First-principles data

PBEsol run on trigonal yttrium aluminum nitride (YAlN2) in P3m1, #156, P = 3 GPa (remark: without LO-TO splitting) finished: highest optical phonon frequency at Γ = 722 cm^-1
PET-OMat-S (machine-learned potential) run on TaVWC2 in R3m finished: minimum optical phonon frequency ω_min at the Γ point (imaginary modes negative) = 88.69 cm^-1